Simulation summary

Calculations on Li2Cd(CO3)2 in R-3 with r2SCAN+rVV10 yield a me* (DOS) of 0.63 m_e, an effective density of states in the conduction band at room temperature of 1.2e+19 cm^-3, a splitting between the lowest and second-lowest conduction bands of 1.55 eV, a hole effective mass mp* of 2.8 m_e, a m*_DOS,h of 10 m_e and a valence band effective density of states Nv at room temperature of 8.2e+20 cm^-3.